{"formula": "monoclinic HfO2", "sg": "P21/c", "case": "C on O's site next to Nb on Hf's site, charge -2, spin 1/2, on the O site with 4 Hf at a mean 2.20 Å, about C1 symmetry, nucleus: Hf with 6 O at 2.06 to 2.27 Å and 1 C at 2.20 Å, 3.43 Å from the atom with the most spin", "xc": "r2SCAN on HSE06 geometries", "atomic spin population (Voronoi partitioning) [electrons]": 0.013}